Calculated properties

crystal & symmetry & system & method & remark & result & experiment \\
\hline
Ti$_{4}$Ag$_{7}$Au & I4mm & - & PET-OMat-S (machine-learned potential) & - & volume 18 Å³ per atom & - \\
Si3Ge2Sn & I-4m2 & neutral Si vacancy (next to 2 Ge and 2 Si), 30-atom cell & DFT-r2SCAN & doubtful: a label or description may not fit the structure that was computed & calculated energy separation between the highest filled and lowest empty states 0.000 eV & - \\
PtInF6 & C2/m & sheet, 1 layer & MVS & - & calculated VBM–CBM gap 0.0 eV & - \\
ordered Sn$_{0.5}$Ge$_{0.5}$S$_{0.25}$Te$_{0.75}$ & Pm & neutral Vac$_\text{Sn}$ (2-fold site), pure-element reservoirs, 32-atom supercell & r2SCAN+rVV10 & - & formation energy 1.7 eV & - \\
Fe2P-type Pt2Ge & P-62m & - & LDA (VWN) & - & DOS near E$_{F}$ (about ±0.4 eV) 0.244 states/eV per atom & - \\
ordered Hf$_{0.25}$Zr$_{0.25}$Ti$_{1.5}$Mn & I4/mmm & - & PET-OMat-S (machine-learned potential) & - & volume 15 Å³ per atom & - \\
magnesium pyrovanadate & C2/m & F$_\text{O}$ (4-fold site), 1-in-21 replacement & MS1 & - & net spin magnetic moment per cell 1 Bohr magnetons; maximum site-projected spin moment 0.925 Bohr magnetons & - \\
CrCuAl & P4/nmm & (110) surface, 8.3 Å film & HSE12s & doubtful: it includes the strain energy of another functional's geometry & surface formation energy 2.0 J/m2 & - \\
BaSr$_{2}$CaSb$_{2}$O & I4mm & - & DFT-r2SCAN & - & volume 31 Å³ per atom & - \\
erbium orthovanadate(001) slab & I4$_{1}$/a & film thickness 5.5 Å & HISS & - & maximum site-projected spin moment 2.960 Bohr magnetons & - \\
zinc-blende indium phosphide & F$\bar{4}$3m & - & DFT-PBEsol & - & calculated largest E$_{g}$ near the Fermi energy 0.556 eV; calculated energy separation between the highest filled and lowest empty states 0.556 eV & band gap 1.3 eV (300 K) \\
Co$_{3}$ZnGa$_{2}$ & P4/mmm & - & DFT-r2SCAN & - & volume 11 Å³ per atom & - \\
SrV$_{3}$O$_{7}$ & Pmmn & P$_\text{O}$ (2-fold site), 1-in-28 replacement & DD-r2SCANH & - & calculated largest E$_{g}$ near the Fermi energy 3.524 eV; calculated energy separation between the highest filled and lowest empty states 3.524 eV; net spin magnetic moment per cell 11 Bohr magnetons; maximum site-projected spin moment 1.043 Bohr magnetons & - \\
Be2CuGaSe4 & I-42m & - & DFT (LDA) & - & hole eff. mass (directional harmonic avg.) 0.328 mₑ & - \\
Br$_2$Cl$_4$Cs$_2$Ir & I4/mmm & - & rMS-RPBEl & doubtful: it includes the strain energy of another functional's geometry & formation energy from the elements -1.0 eV atom⁻¹ & - \\
Y$_{2}$SnC(11$\bar{2}$0) slab & R$\bar{3}$m & film thickness 3.6 Å & DFT (LDA) & - & DOS near E$_{F}$ (about ±0.2 eV) 0.435 states/eV per atom & - \\
K$_{3}$NbO$_{2}$SeS & Cm & - & DFT-HSE06 & - & volume 29 Å³ per atom & - \\
HfTi3Ge4 & Pmmm & neutral Ti vacancy (next to 8 Ge and 4 Ti), 32-atom cell & DFT-PBEsol & - & DOS near E$_{F}$ (about ±0.4 eV) 0.650 states/eV per atom & - \\
Sc$_{4}$IrAu$_{2}$In & C2/m & - & optB88-vdW & - & DOS near E$_{F}$ (about ±0.4 eV) 0.671 states/eV per atom & - \\
ordered Sn$_{0.25}$Si$_{0.25}$Ge$_{0.5}$ & Imm2 & - & DFT-HSE06 & - & calculated VBM–CBM gap 0.3 eV & - \\
Hf$_{4}$Zr$_{2}$GaSb$_{2}$ & Amm2 & - & PET-MAD-S 1.6 (machine-learned potential) & - & transverse elastic wave velocity in the polycrystal 2.211 km s⁻¹; Debye temperature from elastic constants 264.5 K & - \\
Pd$_{2}$Au$_{2}$Cu(110) slab & C2/m & film thickness 3.5 Å & PET-OMAD-S (machine-learned potential) & - & surface formation energy 1.6 J/m2 & - \\
Mn2CrGeN & I4/mcm & (100) surface, 7.8 Å film & DFT-PBEsol & doubtful & average nearest-neighbor distance 1.978 Å; slab thickness d between the centres of the outermost atoms 6.857 Å; separation of the closest pair of atoms 1.807 Å & - \\
Zr$_{2}$Nb$_{2}$CN & P4mm & neutral C$_\text{N}$, 24 atoms per supercell & DFT-PBEsol & - & DOS near E$_{F}$ (about ±0.4 eV) 0.729 states/eV per atom & - \\